First-principles data

At the G0W0@ωB97X-D3(BJ)//ωB97X-D3(BJ) level, gaseous Sc(SiMe3)Cl2 (name: dichloro(trimethylsilyl)scandium) (remark: not checked against measurements) shows an IE of occupied level 7, numbered from the top with degenerate levels merged of 13.7 eV, an IE of occupied level 8, numbered from the top with degenerate levels merged of 14.4 eV, an IE of occupied level 9, numbered from the top with degenerate levels merged of 15.4 eV, an IE of occupied level 10, numbered from the top with degenerate levels merged of 22.0 eV, an IE of occupied level 11, numbered from the top with degenerate levels merged of 22.8 eV and an IE of occupied level 12, numbered from the top with degenerate levels merged of 24.1 eV.
At the G0W0@ωB97X-D3(BJ)//ωB97X-D3(BJ) level, gaseous OsF5 (name: osmium pentafluoride) (remark: not checked against measurements) shows an IE of occupied level 7, numbered from the top with degenerate levels merged of 16.1 eV, an IE of occupied level 8, numbered from the top with degenerate levels merged of 16.5 eV, an IE of occupied level 9, numbered from the top with degenerate levels merged of 16.9 eV, an IE of occupied level 10, numbered from the top with degenerate levels merged of 17.7 eV, an IE of occupied level 11, numbered from the top with degenerate levels merged of 18.2 eV and an IE of occupied level 12, numbered from the top with degenerate levels merged of 18.8 eV.
At the G0W0@ωB97X-D3(BJ)//ωB97X-D3(BJ) level, gaseous SnMe2F (name: fluorodimethyltin) (remark: not checked against measurements) shows an IE of occupied level 7, numbered from the top with degenerate levels merged of 13.4 eV, an IE of occupied level 8, numbered from the top with degenerate levels merged of 14.5 eV, an IE of occupied level 9, numbered from the top with degenerate levels merged of 14.7 eV, an IE of occupied level 10, numbered from the top with degenerate levels merged of 15.7 eV, an IE of occupied level 11, numbered from the top with degenerate levels merged of 16.1 eV and an IE of occupied level 12, numbered from the top with degenerate levels merged of 22.5 eV.
According to G0W0@ωB97X-D3(BJ)//ωB97X-D3(BJ), gaseous MoO(Me-amd) (name: (N,N'-dimethylacetamidinato)oxomolybdenum) (remark: not checked against measurements) has an IE of occupied level 7, numbered from the top with degenerate levels merged of 10.8 eV, an IE of occupied level 8, numbered from the top with degenerate levels merged of 10.8 eV, an IE of occupied level 9, numbered from the top with degenerate levels merged of 11.1 eV, an IE of occupied level 10, numbered from the top with degenerate levels merged of 11.4 eV, an IE of occupied level 11, numbered from the top with degenerate levels merged of 11.9 eV and an IE of occupied level 12, numbered from the top with degenerate levels merged of 12.3 eV.
At the G0W0@ωB97X-D3(BJ)//ωB97X-D3(BJ) level, gaseous SiF4(NHMe2) (name: (dimethylamine)tetrafluorosilicon) shows an IE of occupied level 7, numbered from the top with degenerate levels merged of 15.9 eV, an IE of occupied level 8, numbered from the top with degenerate levels merged of 16.1 eV, an IE of occupied level 9, numbered from the top with degenerate levels merged of 16.4 eV, an IE of occupied level 10, numbered from the top with degenerate levels merged of 16.9 eV, an IE of occupied level 11, numbered from the top with degenerate levels merged of 17.7 eV and an IE of occupied level 12, numbered from the top with degenerate levels merged of 18.0 eV.
At the G0W0@ωB97X-D3(BJ)//ωB97X-D3(BJ) level, gaseous MoO2Cl2(NMe3) (name: dichlorodioxo(trimethylamine)molybdenum) (remark: not checked against measurements) shows an IE of occupied level 7, numbered from the top with degenerate levels merged of 13.0 eV, an IE of occupied level 8, numbered from the top with degenerate levels merged of 13.7 eV, an IE of occupied level 9, numbered from the top with degenerate levels merged of 13.8 eV, an IE of occupied level 10, numbered from the top with degenerate levels merged of 14.0 eV, an IE of occupied level 11, numbered from the top with degenerate levels merged of 14.3 eV and an IE of occupied level 12, numbered from the top with degenerate levels merged of 14.8 eV.
At the G0W0@ωB97X-D3(BJ)//ωB97X-D3(BJ) level, gaseous BMe2(NH2) (name: aminodimethylborane) shows an IE of occupied level 7, numbered from the top with degenerate levels merged of 17.0 eV and an IE of occupied level 8, numbered from the top with degenerate levels merged of 17.2 eV.
According to G0W0@ωB97X-D3(BJ)//ωB97X-D3(BJ), gaseous TaO2(OH) (name: hydroxodioxotantalum) (remark: not checked against measurements) has an IE of occupied level 7, numbered from the top with degenerate levels merged of 13.2 eV, an IE of occupied level 8, numbered from the top with degenerate levels merged of 13.7 eV, an IE of occupied level 9, numbered from the top with degenerate levels merged of 17.7 eV, an IE of occupied level 10, numbered from the top with degenerate levels merged of 27.1 eV and an IE of occupied level 11, numbered from the top with degenerate levels merged of 31.2 eV.
According to G0W0@ωB97X-D3(BJ)//ωB97X-D3(BJ), gaseous SnFBr2 (name: dibromofluorotin) (remark: not checked against measurements) has an IE of occupied level 7, numbered from the top with degenerate levels merged of 12.9 eV, an IE of occupied level 8, numbered from the top with degenerate levels merged of 14.1 eV, an IE of occupied level 9, numbered from the top with degenerate levels merged of 14.5 eV, an IE of occupied level 10, numbered from the top with degenerate levels merged of 14.6 eV, an IE of occupied level 11, numbered from the top with degenerate levels merged of 14.7 eV and an IE of occupied level 12, numbered from the top with degenerate levels merged of 16.8 eV.
At the G0W0@ωB97X-D3(BJ)//ωB97X-D3(BJ) level, gaseous GeHEt2 (name: diethylhydridogermanium) (remark: not checked against measurements) shows an IE of occupied level 7, numbered from the top with degenerate levels merged of 13.1 eV, an IE of occupied level 8, numbered from the top with degenerate levels merged of 14.2 eV, an IE of occupied level 9, numbered from the top with degenerate levels merged of 14.5 eV, an IE of occupied level 10, numbered from the top with degenerate levels merged of 15.2 eV, an IE of occupied level 11, numbered from the top with degenerate levels merged of 15.6 eV and an IE of occupied level 12, numbered from the top with degenerate levels merged of 16.3 eV.
At the G0W0@ωB97X-D3(BJ)//ωB97X-D3(BJ) level, gaseous Ir(acac)(CO)2 (name: (acetylacetonato)dicarbonyliridium) (remark: not checked against measurements) shows an IE of occupied level 7, numbered from the top with degenerate levels merged of 12.0 eV, an IE of occupied level 8, numbered from the top with degenerate levels merged of 13.0 eV, an IE of occupied level 9, numbered from the top with degenerate levels merged of 13.6 eV, an IE of occupied level 10, numbered from the top with degenerate levels merged of 14.0 eV, an IE of occupied level 11, numbered from the top with degenerate levels merged of 14.1 eV and an IE of occupied level 12, numbered from the top with degenerate levels merged of 14.7 eV.
At the G0W0@ωB97X-D3(BJ)//ωB97X-D3(BJ) level, gaseous Ti(NHMe)(NMe2)3 (name: tris(dimethylamido)(methylamido)titanium) (remark: not checked against measurements) shows an IE of occupied level 7, numbered from the top with degenerate levels merged of 12.8 eV, an IE of occupied level 8, numbered from the top with degenerate levels merged of 13.5 eV, an IE of occupied level 9, numbered from the top with degenerate levels merged of 13.7 eV, an IE of occupied level 10, numbered from the top with degenerate levels merged of 14.3 eV, an IE of occupied level 11, numbered from the top with degenerate levels merged of 14.7 eV and an IE of occupied level 12, numbered from the top with degenerate levels merged of 15.1 eV.
At the G0W0@ωB97X-D3(BJ)//ωB97X-D3(BJ) level, gaseous Se(SiMe3)Cl (name: chloro(trimethylsilyl)selenium) shows an IE of occupied level 7, numbered from the top with degenerate levels merged of 14.3 eV, an IE of occupied level 8, numbered from the top with degenerate levels merged of 14.7 eV, an IE of occupied level 9, numbered from the top with degenerate levels merged of 15.0 eV and an IE of occupied level 10, numbered from the top with degenerate levels merged of 16.0 eV.
At the G0W0@ωB97X-D3(BJ)//ωB97X-D3(BJ) level, gaseous RuCl3Br (name: bromotrichlororuthenium) (remark: not checked against measurements; a ground state's spin is unsure) shows an IE of occupied level 7, numbered from the top with degenerate levels merged of 14.1 eV, an IE of occupied level 8, numbered from the top with degenerate levels merged of 14.3 eV, an IE of occupied level 9, numbered from the top with degenerate levels merged of 24.5 eV and an IE of occupied level 10, numbered from the top with degenerate levels merged of 25.4 eV.